crystal, space group, case, experimental value, functional, remark, work function Φ [eV]
bcc W, -, "(110) face, 4.5 Å film", "work function = 5.18 eV (single crystal, (110) face, extrapolated to 0 K from 1845-2136 K, thermionic)", PW91, -, 4.70
NiAs-type MnSb, P63/mmc, "(10-10) face, 14.2 Å film", -, GGA-PBE, -, 4.57
orthorhombic PtSi, -, "(010) face, 7.2 Å film", PtSi (Pnma): work function = 5.4 eV (approximate mid-value of reported values), PBE+rVV10L, -, 4.94
rocksalt MnO, -, "(001) face, 11.1 Å film", -, GGA-PBE, not the ground state, 3.12
FeCo2, P-3m1, "(0001) surface, 18.5 Å film", -, GGA-PBE, -, 4.99
tetragonal LuNi2B2C, I4/mmm, "(100) face, 3.4 Å film", -, GGA-PBEsol, -, 4.64
NbAl, Cmmm, "(010) surface, 12.9 Å film", -, r2SCAN+rVV10, -, 4.22
monoclinic manganese iron boride (MnFeB8), P2/m, "(110) face, 5.0 Å film", -, r²SCAN, -, 5.10
LiBC5, -, "thin film exposing the (010) face, about 12 Å thick ({10-10} on the underlying hexagonal axes), with Ge for the outermost C", -, GGA-PBE, -, 3.45
monoclinic cobalt molybdenum germanide (CoMoGe2), P21, "(100) face, 4.8 Å film", -, GGA-PBE, -, 4.74
rhombohedral lanthanum nickel silicide (LaNi2Si), R-3m, "(11-20) face, 6.0 Å film", -, GGA-PBE, -, 3.58
NiSi2, Fm-3m, "(111) surface, 6.2 Å film", NiSi2 (Fm-3m): work function = 5.03 eV, vdW-DF-cx, -, 4.56
rhombohedral barium nitride (Ba2N), R-3m, "(11-20) face, 5.9 Å film", -, GGA-PBEsol, -, 2.15
tetragonal rutile VO2, -, "(100) face, 11.3 Å film", VO2 (P21/c): work function = 4.81 eV, vdW-DF2, -, 5.98
monoclinic Hf2V2CN3, C2/m, "(010) face, 6.1 Å film", -, LDA, -, 3.58
tetragonal tantalum phosphide (TaP), I41md, "(110) face, 4.7 Å film", -, r²SCAN, -, 4.61
orthorhombic hafnium titanium nitride (HfTiN), Pmn21, "(100) face, 7.9 Å film", -, GGA-PBE, -, 3.26
Na2AgSn, P63/mmc, "(10-10) surface, 4.2 Å film", -, GGA-PBE, -, 2.88
D023 TiAl3, -, "(100) face, 3.9 Å film", -, GGA-PBE, -, 4.18
InGaSe2, -, "Zn substituting for In in a sheet, 1 in 9", -, GGA-PBE, doubtful, 5.69
orthorhombic Si3CSn2, Imm2, "(100) face, 11.2 Å film", -, GGA-PBEsol, -, 4.64
monoclinic cobalt nickel silicide (CoNiSi2), P21, "(100) face, 13.2 Å film", -, GGA-PBEsol, -, 5.00
V, Im-3m, "(311) surface, 6.8 Å film", V (Im-3m): work function = 4.12 eV (thermionic), GGA-PBE, -, 3.80
tetragonal gallium telluride (Ga2Te5), I4/m, "(100) face, 3.9 Å film", -, r²SCAN, -, 5.77